CaSb$_2$F$_{12}$ (001) (P$\bar{1}$) by r2SCAN+rVV10 -> semilocal electron affinity 5.13 eV, semilocal ionisation energy 11.23 eV
Ga3AlN4 (Pm), (001) surface by r2SCAN+rVV10 -> semilocal electron affinity 3.11 eV, semilocal ionisation energy 6.13 eV
CdBiO$_3$ (11$\bar{2}$0) (R3) by r2SCAN+rVV10 -> semilocal electron affinity 4.97 eV, semilocal ionisation energy 6.13 eV
Zn3Mo2O9 (P21/m), (101) surface by r²SCAN (remark: about 1.2 eV more on a face of like energy) -> semilocal electron affinity 3.60 eV, semilocal ionisation energy 7.16 eV
Sr$_6$MgHfB$_6$O$_{18}$ (3$\bar{2}$$\bar{1}$2) (R$\bar{3}$) by r²SCAN (remark: about 2.0 eV less on a face of like energy) -> semilocal electron affinity 0.81 eV, semilocal ionisation energy 6.33 eV
Ni$_2$SiO$_4$ spinel (100) by r2SCAN+U+rVV10 -> semilocal electron affinity 3.73 eV, semilocal ionisation energy 7.42 eV
Ge4Se9 (Pca21), (001) surface by r2SCAN+rVV10 (remark: from the mean of two unlike faces) -> semilocal electron affinity 4.14 eV, semilocal ionisation energy 5.79 eV
Al$_3$AgAs$_2$Se$_2$ (001) (P$\bar{4}$m2) by r2SCAN+rVV10 -> semilocal electron affinity 3.33 eV, semilocal ionisation energy 5.05 eV
CdS (11$\bar{2}$0) (P6$_3$mc) by r2SCAN+rVV10 -> semilocal electron affinity 4.80 eV, semilocal ionisation energy 6.33 eV [experiment: CdS (phase not stated): ionisation energy 7.26 eV (photothreshold); CdS (wurtzite, P63mc): electron affinity 4.73 eV]
AlSe (0001) (P6$_3$/mmc) by r2SCAN+rVV10 -> semilocal electron affinity 4.09 eV, semilocal ionisation energy 5.35 eV
BaTeO$_3$ (001) (P2$_1$/m) by r2SCAN+rVV10 -> semilocal electron affinity 2.20 eV, semilocal ionisation energy 5.24 eV
CrHoO$_4$Br (001) (C2/m) by r2SCAN+rVV10 (remark: 4f levels left out) -> semilocal electron affinity 6.16 eV, semilocal ionisation energy 6.74 eV
chalcopyrite AlLiTe$_2$ (101) by r²SCAN -> semilocal electron affinity 2.85 eV, semilocal ionisation energy 5.63 eV
Bi$_2$Te$_2$S (0001) (R$\bar{3}$m) by r2SCAN+rVV10 -> semilocal electron affinity 4.47 eV, semilocal ionisation energy 4.76 eV
ZrFeF$_6$ (01$\bar{1}$2) (R$\bar{3}$) by r2SCAN+rVV10 -> semilocal electron affinity 3.88 eV, semilocal ionisation energy 5.07 eV
high-temperature BaSiO$_3$ (001) by r²SCAN -> semilocal electron affinity 0.18 eV, semilocal ionisation energy 5.51 eV
Ho3CoO6 (Cmc21), (110) surface by r2SCAN+rVV10 (remark: 4f levels left out) -> semilocal electron affinity 3.79 eV, semilocal ionisation energy 4.75 eV
corundum-type Ta$_2$Mg$_4$O$_9$ (0001) by r²SCAN -> semilocal electron affinity 0.78 eV, semilocal ionisation energy 5.69 eV
Ta$_2$Zn$_2$O$_7$ (021) (C2/m) by r2SCAN+rVV10 (remark: about 1.5 eV less on a face of like energy; the crystal distorts in a learned potential) -> semilocal electron affinity 4.58 eV, semilocal ionisation energy 8.48 eV
DyCsS$_2$ (0001) (P6$_3$/mmc) by r2SCAN+rVV10 (remark: 4f levels left out) -> semilocal electron affinity -0.45 eV, semilocal ionisation energy 2.03 eV
wurtzite BeSe (10$\bar{1}$0) by r2SCAN+rVV10 -> semilocal electron affinity 2.47 eV, semilocal ionisation energy 6.11 eV
ZrOTe (001) (P4/nmm) by r2SCAN+rVV10 -> semilocal electron affinity 4.52 eV, semilocal ionisation energy 5.26 eV
CuNdS$_2$ (102) (P2$_1$/c) by r2SCAN+rVV10 (remark: about 0.8 eV more on a face of like energy; 4f levels left out) -> semilocal electron affinity 3.35 eV, semilocal ionisation energy 4.70 eV
ScBi$_3$S$_6$ (11$\bar{2}$0) (R$\bar{3}$) by r2SCAN+rVV10 -> semilocal electron affinity 3.68 eV, semilocal ionisation energy 5.60 eV
OsBa$_3$N$_3$ (0001) (P6$_3$/m) by r2SCAN+rVV10 -> semilocal electron affinity 2.32 eV, semilocal ionisation energy 2.71 eV
GaY$_3$O$_6$ (110) (Cmc2$_1$) by r2SCAN+rVV10 -> semilocal electron affinity 1.26 eV, semilocal ionisation energy 5.61 eV
Cd$_3$MgS$_4$ (110) (P$\bar{4}$3m) by r2SCAN+rVV10 -> semilocal electron affinity 4.31 eV, semilocal ionisation energy 6.48 eV
pyrochlore Nb$_2$Hg$_2$O$_7$ (110) by r²SCAN -> semilocal electron affinity 4.33 eV, semilocal ionisation energy 5.37 eV
WZn$_3$N$_4$ (010) (Pmn2$_1$) by r2SCAN+rVV10 -> semilocal electron affinity 2.78 eV, semilocal ionisation energy 5.76 eV
CuHgInTe3 (Cm), (010) surface by r2SCAN+rVV10 -> semilocal electron affinity 4.49 eV, semilocal ionisation energy 4.66 eV
double perovskite MoCaBa$_2$O$_6$ (100) by r2SCAN+rVV10 (remark: edges about 0.4 eV deeper on a face of like energy) -> semilocal electron affinity 2.73 eV, semilocal ionisation energy 5.23 eV
VBaTlO$_4$ (101) (Pnma) by r2SCAN+rVV10 -> semilocal electron affinity 2.38 eV, semilocal ionisation energy 6.14 eV